Computed values

1. Sr2SnMoO6 [P21/c]: HSE06 ε_inf 4.35, RI 2.09, birefringence magnitude 0.059, R (below Eg) 0.124, electronic polarizability αe 16.5 Å³ per formula unit
2. N4SiSnZn2 [#31]: HSE06 ε_inf 5.24, RI 2.29, birefringence magnitude 0.067, R (below Eg) 0.153, electronic polarizability αe 13.1 Å³ per formula unit
3. double perovskite La2O6TiZn: r2SCAN ε_inf 5.13, ionic part of the relative permittivity 33.6, RI 2.26, birefringence magnitude 0.031, R (below Eg) 0.150, electronic polarizability αe 17.1 Å³ per formula unit
4. YZnInTe3 [Pnma]: HSE06 ε_inf 9.66, RI 3.11, birefringence magnitude 0.100, R (below Eg) 0.263, electronic polarizability αe 32.8 Å³ per formula unit
5. O7Pr2Sn2 pyrochlore: HSE06 ε_inf 3.98, RI 1.99, birefringence magnitude 0.000, R (below Eg) 0.110, electronic polarizability αe 18.1 Å³ per formula unit
6. O4Sn3Sr [#190]: r2SCAN (remark: has imaginary modes) ε_inf 5.77, RI 2.40, birefringence magnitude 0.093, R (below Eg) 0.170, electronic polarizability αe 21.3 Å³ per formula unit, largest ωLO among the polar modes 649 cm-1
7. orthorhombic O5TiY2: HSE06 ε_inf 3.84, RI 1.96, birefringence magnitude 0.026, R (below Eg) 0.105, electronic polarizability αe 12.4 Å³ per formula unit
8. CaN2Si [#61]: HSE06 ε_inf 4.42, RI 2.10, birefringence magnitude 0.013, R (below Eg) 0.126, electronic polarizability αe 6.14 Å³ per formula unit
9. stannite-type Cu2FeGeS4: r2SCAN and PBEsol+U ε_inf 10.3, ionic part of the relative permittivity 1.43, RI 3.20, birefringence magnitude 0.117, R (below Eg) 0.275, electronic polarizability αe 26.6 Å³ per formula unit
10. F4KSc [#12]: HSE06 ε_inf 1.96, RI 1.40, birefringence magnitude 0.010, R (below Eg) 0.028, electronic polarizability αe 5.81 Å³ per formula unit
11. AlCr3Mg2S8 [#166]: r2SCAN and HSE06 ε_inf 6.18, ionic part of the relative permittivity 3.53, RI 2.49, birefringence magnitude 0.117, R (below Eg) 0.182, electronic polarizability αe 39.8 Å³ per formula unit
12. MgGa2Te3Se [P1]: HSE06 ε_inf 7.05, RI 2.66, birefringence magnitude 0.094, R (below Eg) 0.205, electronic polarizability αe 33.7 Å³ per formula unit
13. La3O7Sb [#63]: r2SCAN ε_inf 4.18, ionic part of the relative permittivity 26.0, RI 2.04, birefringence magnitude 0.036, R (below Eg) 0.118, electronic polarizability αe 20.3 Å³ per formula unit
14. F3Ge3O4P [#1]: HSE06 ε_inf 2.84, RI 1.69, birefringence magnitude 0.041, R (below Eg) 0.065, electronic polarizability αe 16.4 Å³ per formula unit
15. CrF6Si [#2]: r2SCAN+U and HSE06 ε_inf 2.06, ionic part of the relative permittivity 2.81, RI 1.43, birefringence magnitude 0.017, R (below Eg) 0.032, electronic polarizability αe 5.84 Å³ per formula unit
16. B5Be6CsNa2O15 [#5]: HSE06 ε_inf 2.37, RI 1.54, birefringence magnitude 0.044, R (below Eg) 0.045, electronic polarizability αe 24.2 Å³ per formula unit